The reaction O-Zr(NEtMe)3* → O-ZrH(NEtMe)2* + MeN=CHMe (β-hydride elimination; following O-H* + Zr(NEtMe)4 → O-Zr(NEtMe)3* + HNEtMe; the grafted Zr is bonded to one O and one OH of the surface) on α-cristobalite SiO₂(101) surface with 4.9 single silanol groups/nm² (1.63 nm² supercell) was studied in r2SCAN+rVV10, where its saddle-point distance R(Zr···H) of the bond formed in the reaction equals 2.06 Å, its TS bond length of the scissile C-H bond equals 1.83 Å, its TS bond length of the scissile Zr-N bond equals 2.31 Å and its lower bound on the magnitude of the unstable-mode frequency at the transition state equals 408 1/cm.